Calculated properties

Within DFT-r2SCAN, CaBeVN3 in P21 is found to have a bulk modulus of 149 GPa, a shear modulus of 69 GPa and a Young's modulus of 180 GPa.
Cs3Mn2O8 in R-3m, no. 166 was studied in DFT-r2SCAN, where its bulk modulus equals 25 GPa, its shear modulus equals 10 GPa and its Young's modulus equals 25 GPa.
Within DFT-r2SCAN, barium diuranate in I4/mmm, no. 139 is found to have a bulk modulus of 63 GPa, a shear modulus of 38 GPa and a Young's modulus of 96 GPa.
manaksite (KNaMnSi4O10) was studied in r²SCAN+U, where its bulk modulus equals 51 GPa, its shear modulus equals 31 GPa and its Young's modulus equals 76 GPa.
BaZn2In2N4 in C2/m, no. 12 was studied in DFT-r2SCAN, where its bulk modulus equals 117 GPa, its shear modulus equals 52 GPa and its Young's modulus equals 137 GPa.
Cu2HgS2 in C2 was studied in DFT-r2SCAN, where its bulk modulus equals 28 GPa, its shear modulus equals 9 GPa and its Young's modulus equals 24 GPa.
Within DFT-r2SCAN, thallium(I) nitrite in Cmc2_1, no. 36 is found to have a bulk modulus of 15 GPa, a shear modulus of 8 GPa and a Young's modulus of 20 GPa.